Simulation summary

CsGdMgSe3 in Cmcm, #63 by r2SCAN+rVV10 → electron density of states mass 15 m_e, effective density of conduction states at 300 K 1.5e+21 per cm³, distance to the next conduction band of its spin 0.00 eV, hole mass 1.5 m_e, hole density of states mass 2.5 m_e, effective density of valence states at 300 K 9.7e+19 per cm³
Tl4Pm3ErS8 in R-3m, #166 by r2SCAN+rVV10 → electron density of states mass 1.3 m_e, effective density of conduction states at 300 K 3.9e+19 per cm³, distance to the next conduction band 0.10 eV, hole mass 0.36 m_e, hole density of states mass 0.38 m_e, effective density of valence states at 300 K 5.9e+18 per cm³